Computed values

Compound; Space group; System; Theory; Remark; E_surf [J/m2]
Co3Ni4Pt; P4/mmm; (101) surface; DFT (LDA); -; 2.8
(114)-oriented Au3AsSe4 surface; I-42m, no. 121; -; r²SCAN+D4; perhaps lowered by a distortion; 0.1
(100)-oriented LaCoC surface; P42/mmc, no. 131; spin-unpolarized; DFT-PBEsol; -; 1.6
(201)-oriented ZrFe4Si2 surface; Pnnm, no. 58; -; DFT-r2SCAN; -; 2.3
(301)-oriented Ba3SiSe5 surface; I4/mcm, no. 140; -; DFT-r2SCAN; -; 0.5
(100)-oriented LiMn2Zn surface; F-43m, no. 216; -; DFT-r2SCAN; -; 1.3
Co3Si5; I4/m; (210) surface; DFT-r2SCAN; -; 1.8
(11-23)-oriented Ti2Mn3Al surface; P63/mmc, no. 194; -; DFT-r2SCAN; -; 2.1
(101)-oriented YRhSb surface; Pnma, no. 62; -; DFT-r2SCAN; -; 1.1
(10-11)-oriented Hf3PtC2 surface; P63/mmc, no. 194; -; DFT-r2SCAN; -; 2.1
(110)-oriented PbHfF6 surface; Cmme, no. 67; -; DFT-r2SCAN; -; 0.4
Ra2Ba3AuSb3; P63/mcm; (0001) surface; DFT-r2SCAN; may be polar; 0.5
(100)-oriented Cu2AuSn surface; Pmmn, no. 59; -; DFT-r2SCAN; -; 0.8
Cu9Co8Se16; I-42m; (110) surface; DFT-r2SCAN; -; 0.5
(212)-oriented NbV5Au2 surface; P-4m2, no. 115; -; DFT-r2SCAN; -; 2.4
Ti2MnNiGeSi; Pmn21; (120) surface; r²SCAN+rVV10; -; 2.0
(21-31)-oriented La2Pd12Si7 surface; P-3, no. 147; -; DFT-r2SCAN; -; 1.3
(100)-oriented Sn3Sb2Se3 surface; Pm-3m, no. 221; -; r²SCAN+rVV10; -; 0.3
(114)-oriented AgCuI2 surface; I-42d, no. 122; -; r²SCAN+rVV10; perhaps lowered by a distortion; 0.2
NaFe4In2SbO12; R3; (0001) surface; r²SCAN+U; -; 1.2
(210)-oriented A15 Nb3Ga surface; -; -; DFT-r2SCAN; -; 2.1
Ta2Nb6Ge; R-3; (2-1-13) surface; DFT-r2SCAN; -; 2.2
(130)-oriented CsCuHfS3 surface; Cmcm, no. 63; -; DFT-r2SCAN; -; 0.4
(01-12)-oriented CuFeF6 surface; R32, no. 155; -; r²SCAN+U; -; 0.9
(10-11)-oriented ScZrS2 surface; P63/mmc, no. 194; -; r²SCAN+rVV10; -; 1.5
MnO; I-4m2; (112) surface; r²SCAN+U; -; 1.1
(001)-oriented NaInSnO4 surface; P21/c, no. 14; same facet, different termination; DFT-r2SCAN; -; 1.0
Mg2(CH2O2N)(BO3); Ama2; (140) surface; DFT-r2SCAN; -; 0.7
(114)-oriented MnFeCo2Al4 surface; Imm2, no. 44; -; DFT-r2SCAN; -; 2.0
(110)-oriented Co4Pd4Zn surface; I4/mmm, no. 139; -; DFT-r2SCAN; -; 1.6
(101)-oriented ZrMnNi surface; Amm2, no. 38; -; DFT-r2SCAN; -; 2.1
(311)-oriented ScPtZn2 surface; Fm-3m, no. 225; -; DFT-r2SCAN; -; 1.5